Crystal; System; Method; Remark; Segregation energy from the film's middle (negative if favorable) [eV per Sc]
vacuum-separated HfO2 (101) slab containing 6 cation planes and constructed from the tetragonal structure (space group P42/nmc); indexed to lattice parameters 3.6, 3.6 and 5.2 Å, clean slab, each 45 Å² surface cell containing 1 O vacancy and 2 Sc on outermost-layer Hf sites; r2SCAN+rVV10; "this method missed its lab check; includes the doped film's leaving its phase; includes the doped film's leaving its phase with the dopants in the middle"; -0.410